First-principles data

## spinel ZnIn2O4, Zn-on-In antisite defect (Zn_In), at the allowed chemical potentials that minimize its formation energy
r2SCAN with HSE06 band edges results
formation energy in the 0 charge state with the Fermi level at the valence band maximum: 1.58 eV
formation energy in the -1 charge state with the Fermi level at the valence band maximum: 2.88 eV

## intermetallic YMg2Ni9 (0001) [R-3m, no. 166], Ni termination above Mg and, on the other side, Mg termination above 3 Ni
r²SCAN results
avg. surface energy γ_s: 1.90 J/m²
mean surface stress (f_xx + f_yy)/2 (tension positive): 1.2 N/m

## CaCu2P2 (calcium copper phosphide) [I4/mmm, no. 139], (001) surface plane, half a layer of Ca termination above P
r²SCAN results
surface energy σ: 0.65 J/m²

## Bi5O7(NO3) [P2_1/c, no. 14], O vacancy (V_O), Wyckoff 4e, x = 0.48, y = 0.74, z = 0.72, equilibrated with the competing phases the compound would decompose into
r2SCAN with HSE06 band edges results
remark: further charges may be stable
defect formation energy with E_F halfway between the VBM and CBM: 2.29 eV

## BaHf(BO3)2 [R-3c, no. 167], Be at the B position (Be_B)
r2SCAN with HSE06 band edges results
remark: further charges may be stable
PL FWHM (300 K, electron capture, initial charge 0): 0.79 eV

## delafossite CuScO2 [R-3m, no. 166], Sc-on-Cu antisite defect (Sc_Cu)
r2SCAN with HSE06 band edges results
ε(2+/+) − E_v: 2.12 eV
E_c − ε(2+/+): 1.47 eV
ε(+/0) − E_v: 2.43 eV
E_c − ε(+/0): 1.17 eV
ε(0/-) − E_v: 2.89 eV
E_c − ε(0/-): 0.71 eV

## Cs2GeSe3 [C2/m, no. 12]
r2SCAN+rVV10 results
formation energy: -1.07 eV atom⁻¹

## Zr3GeN (100) [Cmcm, no. 63], Zr3GeN termination above Zr3GeN
r²SCAN results
average surface stress (f_xx + f_yy)/2 (positive in tension): 1.2 N/m

## Sr3Al2Ge2 (strontium aluminum germanide) [Immm, no. 71], (011) surface plane, Sr termination above Ge
r²SCAN results
work function Φ: 2.41 eV

## Y2VO5 [C2/c], (110) surface, ending in O over VO, from the bulk band edges
r2SCAN+U results
EA: 3.31 eV

## Na3ScF6 [P21/c], S on F's site, site 4e at 0.25 0.71 0.42, in the growth that favours it most
r2SCAN with HSE06 band edges results
remark: further charges may be stable
formation energy in the +3 charge state with the Fermi level at the valence band maximum: -7.51 eV
formation energy in the +2 charge state with the Fermi level at the valence band maximum: -4.52 eV
formation energy in the +1 charge state with the Fermi level at the valence band maximum: -1.68 eV
formation energy in the 0 charge state with the Fermi level at the valence band maximum: 2.17 eV
formation energy in the -1 charge state with the Fermi level at the valence band maximum: 7.14 eV

## TlH2PO4 (100) [P2_1/c, no. 14], half a layer of H termination above O, from the bulk band edges
HSE results
ionization potential (IP): 7.15 eV

## δ-WN [P-6m2], dilute S solute
r²SCAN results
remark: it replaces N; with a chemical potential of -0.94 eV for the replaced atom
solution energy referenced to the solute's elemental chemical potential: 0.99 eV

## Nb2Ru3Ge2 (niobium ruthenium germanide) [R3m, no. 160], (10-11) surface plane, Nb termination above Ru, Ge, Ru, Nb and Ru, from the bulk band edges
HSE results
EA: 2.87 eV

## BiAl2S4 (bismuth aluminum sulfide) [P4/nnc, no. 126], (110) surface plane, half a layer of Bi termination above S
r²SCAN results
calculated surface band gap: 1.86 eV

## SrGeO3 [P-1, no. 2], Cl at the O position (Cl_O), 2i site at (0.42, 0.1, 0.84), under the growth conditions most favorable for the defect
r2SCAN with HSE06 band edges results
formation energy in the +1 charge state with the Fermi level at the valence band maximum: -1.45 eV
formation energy in the 0 charge state with the Fermi level at the valence band maximum: 2.83 eV
formation energy in the -1 charge state with the Fermi level at the valence band maximum: 6.28 eV

## ordered Hg0.5Cd0.5Te [P3m1, no. 156], Nd at the Hg position (Nd_Hg)
HSE results
remark: 4f levels left out
ε(+/0) − E_v: 0.61 eV
E_c − ε(+/0): 0.00 eV

## Cu2MoO4 [Fddd], interstitial O, in the growth that favours it most
r2SCAN with HSE06 band edges results
remark: further charges may be stable
defect formation energy with E_F halfway between the VBM and CBM: 0.83 eV

## intermetallic Tb2Pd2Pb [P4/mbm, no. 127], neutral Pd vacancy (V_Pd), Pd-rich
r²SCAN results
formation energy before geometry optimization: 1.66 eV
change in total magnetic moment excluding 4f moments: 0.0 μ_B

## Cu2NiMn3O8 (copper nickel manganese oxide) [R-3m, no. 166]
r²SCAN results
E_hull: 0.0 meV per atom
E_coh: 4.82 eV atom⁻¹
ρ_calc: 5.69 g/cm^3

## Ni21Ge2B6 [Fm-3m, no. 225]
r²SCAN results
spontaneous magnetization: 0.055 T
spin polarization at E_F: -16 %

## CoP3 [Im-3]
r²SCAN results
calculated energy band gap: 0.00 eV
lab value: band gap 0.43 eV (skutterudite, 298 K)

## Ta3AlC2 MAX phase, dilute P solute
r²SCAN results
remark: it replaces Al; with a chemical potential of -0.37 eV for the replaced atom
solution energy referenced to the solute's elemental chemical potential: 0.68 eV

## Ba3Zn4Si2 (barium zinc silicide) [C2/m, no. 12], (20-1) surface plane, half a layer of Zn termination above Ba
r²SCAN results
work function Φ: 2.69 eV